compound; space group; system; method; result
LiNiOS; R3m; at 8 GPa; DFT (PBE); "electronic density of states near the Fermi level (within about 0.2 eV) 0.561 states/eV per atom; mean carrier speed at the Fermi energy 2.807 10⁵ m/s"
TaNbO₅; #6; (001)-plane biaxial strain: -1%; PET-MAD-S 1.6 (machine-learned potential); "E_strain 3.442 meV per atom; average in-plane stress (σ_xx + σ_yy)/2 (tensile > 0) -3.829 GPa"